Computed values

| formula | symmetry | system | method | remark | result |
|---|---|---|---|---|---|
| CaSc2CO2 | I4/mmm | - | PBE | - | Hill-averaged shear modulus G_H 47.54 GPa; VRH-averaged elastic modulus E 125.4 GPa; C11 162.9 GPa; C12 117.3 GPa; C13 74.42 GPa |
| Li₂SiGeTa₂O₁₀ | #5 | - | PBEsol | doubtful | harmonic mean of the directional hole effective masses 3.140 m_e |
| hexagonal Na₃Sb | - | Cd_Na (9-fold site), on 1 of 18 sublattice sites | PBE | doubtful | total magnetic moment per cell 0.008 μ_B; largest atomic spin magnetic moment 0.000 μ_B |
| TiNb | #65 | (100) surface plane, film thickness 8.2 Å | revPBE+SOC | - | D(E) averaged from about 0.2 eV below to about 0.2 eV above E_F 1.339 states/eV per atom |
| GeSi₂C₂Sn | #8 | (010) surface plane, film thickness 6.9 Å | r²SCAN | doubtful: it includes the strain energy of another functional's geometry | surface energy per unit area 1.32 J m⁻² |
| HfGe₂N₄ | #160 | neutral V_Hf (6-fold site), supercell of 28 atoms | PBE | - | total magnetic moment per cell 0.003 μ_B; largest atomic spin magnetic moment 0.000 μ_B |
| Ga₃Te₂Se | - | two-dimensional crystal | LDA | doubtful | conduction band minimum below the vacuum level 4.03 eV |
| GeSi₂N₄ | #160 | - | PBE | - | computed largest energy gap near the Fermi level 2.543 eV; computed HOMO-LUMO energy gap ΔE_HL 2.543 eV |
| δ-GaSe | #186 | two-dimensional crystal, number of layers: 3 | PET-OMat-S+D3(BJ) (machine-learned potential) | - | cleaving energy 0.30 J m⁻² |
| Al3As2Sb | P3m1 | (11-20) surface, 8.3 Å film | PBEsol | - | computed min. direct gap 1.093 eV |
| PbSnS₂ | #12 | (100) surface plane, film thickness 8.2 Å | PBEsol | - | E_vac − E_VBM 4.49 eV |
| AgRu | #187 | - | PBEsol | - | formation energy from the elements 0.58 eV/atom |